Calculated properties

- Pt2Al3 [P-3m1], Ta substituting for Pt, 1 in 18: OFR2 (remark: doubtful: it includes the strain energy of another functional's geometry) ΔE$_{sub}$ 4.78 eV
- Ba$_2$GaAsP [Pmmn], (100)-oriented surface, 8.6 Å film: HSE06 hybrid DFT E$_{vac}$ − E$_{CBM}$ 2.53 eV
- Pd$_3$Au$_4$ [Immm], (010)-oriented surface, 7.9 Å film: r2SCAN+SOC work function Φ 5.16 eV
- Sr2SnPbH12 [R-3]: GGA-PBEsol V/N 11.1 A^3/atom
- Sr3LaIn4 [P4/mmm]: WC density of electronic states g(E) within roughly 0.4 eV on either side of the Fermi level 0.615 states/eV per atom
- TiRhPdCu [Pmmm], substitutional Ta impurity at the Ti site (Ta$_{\mathrm{Ti}}$), 1 in 8: r2SCAN meta-GGA lattice parameter a 3.510 Å, b-axis length 3.845 Å, cell parameter along the c axis 4.083 Å, avg. dopant–NN distance (12 neighbors) 2.706 Å, volumetric strain based on volume per atom 0.643 %
- PtAg$_3$ [R$\bar{3}$m], (11$\bar{2}$0)-oriented surface, 5.6 Å film: r2SCAN+SOC work function Φ 4.23 eV
- CrTi$_2$ZrN$_4$ [R3m], (11$\bar{2}$0)-oriented surface, 7.6 Å film: SevenNet-0 (machine-learned potential) surface energy σ 1.77 J m-2
- Cr$_5$B$_2$P [Fmmm], substitutional Mo impurity at the Cr site (Mo$_{\mathrm{Cr}}$) (9-fold site), 1 in 20: PET-OMat-S (machine-learned potential) ΔE$_{sub}$ 0.24 eV
- NbMo$_3$S$_2$Se$_6$ [P3m1], neutral interstitial Mo (Mo$_{\mathrm{i}}$), 36-atom cell: DFT-LDA density of electronic states g(E) within roughly 0.4 eV on either side of the Fermi level 0.271 states/eV per atom
- L12 MnPd$_3$ [Pm$\bar{3}$m]: r2SCAN meta-GGA density of electronic states g(E) within roughly 0.4 eV on either side of the Fermi level 0.720 states/eV per atom, spin polarisation near the Fermi level -25.68 %, largest single-site spin moment (m$_{max}$) 4.273 μB; vs experiment: MnPd3 (long-period Cu3Au-type superlattice, I4/mmm): ordered moment = 4.1 μB (powder, for Mn, neutron diffraction)
- Ba3Ga2 [P4/mbm], neutral H interstitial, 40-atom cell, Ba-rich: SOGGA (remark: doubtful: it includes the strain energy of another functional's geometry) ΔE$_f$ -0.75 eV